Compound & Space group & Functional & Result \\
\hline
BaSr6Bi3Fe3O16 & #107 & r²SCAN+U & crystal density 6.39 g cm⁻³ \\
K2SmBiSe4 & #10 & r²SCAN+rVV10 & minimum Sm–Se interatomic distance 2.93 Å; minimum Bi–Se interatomic distance 2.95 Å; minimum K–Se interatomic distance 3.27 Å \\